According to DFT-r2SCAN, a Mn-on-Fe substitution in a sheet of H₂FeO₂ (1 out of 7) (remark: doubtful: the cells may differ in a second way, such as a distortion that only some of them made, so their differences needn't come from the stated change) has an ionisation energy of 1.57 eV.

At the SCAN level, a (112̄0)-oriented surface of wurtzite AlN (4.7 Å slab) shows an ionisation energy of 5.59 eV. In the lab, AlN (P63mc) shows an ionisation energy of 9.5 eV (air-exposed epitaxial film, unchanged after sputter and anneal, synchrotron ARUPS).

At the DFT-PBE level, an atomically thin sheet of Hf₃SSe₅ (Cm) (2L) shows an ionisation energy of 5.84 eV.

According to DFT (LDA), the (11-20) surface of GeSi2 (P3m1) (5.9 Å film, hydrogen-capped) has an ionisation energy of 4.62 eV.

According to HSE06@PBE, a (010)-oriented surface of ordered AlP₀.₅As₀.₂₅Sb₀.₂₅ (Cm) (10.1 Å slab) has an ionisation energy of 5.60 eV.

At the DFT-HSE06 level, the (010) surface of TaVO5 (P21/m) (9.3 Å film) shows an ionisation energy of 7.39 eV.

At the optB88-vdW level, an atomically thin sheet of ordered Hf₀.₅Zr₀.₅S₂ shows an ionisation energy of 6.51 eV.

At the DFT-HSE06 level, an atomically thin sheet of BiSnSbTe₄ (R3m) (1 ML) (remark: doubtful) shows an ionisation energy of 5.13 eV.

According to DFT (LDA), a (110)-oriented surface of rutile GeO₂ (P4₂/mnm) (6.3 Å slab) has an ionisation energy of 8.37 eV.

At the rSCAN level, a sheet of GeSb2Te4 (remark: doubtful) shows an ionisation energy of 4.72 eV.

According to LAK, a (100)-oriented surface of CuAgO (P4₃22) (13.2 Å slab) has an ionisation energy of 5.48 eV.

At the DFT-PBEsol level, a (110)-oriented surface of ordered Ge₀.₂₅Si₀.₇₅ (Pmma) (hydrogen-terminated film, 4.1 Å thick) shows an ionisation energy of 5.70 eV.